{"compound": "Al5N4As", "space_group": "I-4m2", "method": "HSE06", "formation energy from the elements [eV atom⁻¹]": -1.07}
{"compound": "YLiO2", "space_group": "R-3m", "method": "HSE06+BSE", "median optical transition energy [eV]": 7.460}
{"compound": "PbHgCu2S4", "space_group": "I-42m", "system": "-1% (001) biaxial strain", "method": "HSE06", "volume [Å^3/atom]": 22.1}
{"compound": "SnPb2I6", "space_group": "R-3m", "method": "r2SCAN+rVV10", "remark": "doubtful", "hole effective mass mh* harmonically averaged over directions [m_0]": 1.986}
{"compound": "PbAlBHfSe6", "space_group": "R3", "method": "MACE-MPA-0+D3(BJ) (machine-learned potential)", "arithmetic mean of the Voigt and Reuss shear moduli [GPa]": 12.63, "isotropic Young's modulus in the Voigt–Reuss–Hill (VRH) scheme [GPa]": 33.92, "highest Γ-point phonon frequency of the simulation cell [cm-1]": 579.9, "polycrystalline Poisson's ratio ν (Hill average)": 0.343, "polycrystalline P-wave velocity [km/s]": 2.943, "transverse sound velocity vt of the polycrystalline aggregate [km/s]": 1.438}
{"compound": "TiZr2Mg", "space_group": "P4/mmm", "method": "HSE06", "bulk modulus B [GPa]": 76}
{"compound": "AlIn2ScN4", "space_group": "R-3m", "method": "r²SCAN", "lattice constant a [Å]": 3.174, "cell length c [Å]": 31.04, "ρ [g/cm^3]": 6.579, "average nearest-neighbor distance [Å]": 2.211, "min. In–1NN distance [Å]": 2.296, "largest In–ligand distance in the first coordination shell [Å]": 2.320}
{"compound": "SnPt7", "space_group": "Fm-3m", "method": "WC", "formation energy from the elements [eV atom⁻¹]": -0.20}
{"compound": "InBiSe3", "space_group": "R3m", "method": "PET-OMAD-S+D3(BJ) (machine-learned potential)", "formation energy from the elements [eV atom⁻¹]": -0.43}
{"compound": "zinc-blende CdS", "space_group": "F-43m", "system": "-1.5% strain applied along the [111] axis", "experiment": "unstrained CdS (cF8, F-43m): a = 5.83 Å; unstrained CdS (cubic, F-43m): density = 4.82 g/cm³", "method": "r²SCAN", "lattice constant a [Å]": 5.873, "ρ [g/cm^3]": 4.739, "average nearest-neighbor distance [Å]": 2.540, "min. Cd–1NN distance [Å]": 2.540, "largest Cd–ligand distance in the first coordination shell [Å]": 2.544, "mean transverse strain ε_trans [%]": 0.473}
{"compound": "BiLiCs2Br6", "space_group": "Fm-3m", "method": "evGW0@PBEsol", "theoretical energy gap [eV]": 4.60}
{"compound": "WC-type ZrSe", "space_group": "P-6m2", "method": "TM", "volume [Å^3/atom]": 19.7}
{"compound": "ZrTi5N6", "space_group": "P4/mmm", "method": "GFN1-xTB (tight binding)", "volume [Å^3/atom]": 9.3}
{"compound": "SrIrFeGe2", "space_group": "F222", "method": "PBEsol", "remark": "doubtful: it relaxed to a cell whose proportions differ from the given one's by over 8%", "volume [Å^3/atom]": 17.9}
{"compound": "Zn7MgO8", "space_group": "P3m1", "system": "+1.5% (0001) biaxial strain", "method": "r²SCAN", "lattice constant a [Å]": 6.575, "cell length c [Å]": 5.116, "ρ [g/cm^3]": 5.288, "average nearest-neighbor distance [Å]": 1.980, "min. O–1NN distance [Å]": 1.974, "largest O–ligand distance in the first coordination shell [Å]": 1.993}
{"compound": "TlYGeI6", "space_group": "P312", "method": "r²SCAN", "remark": "without LO-TO splitting", "highest Γ-point phonon frequency [cm-1]": 169}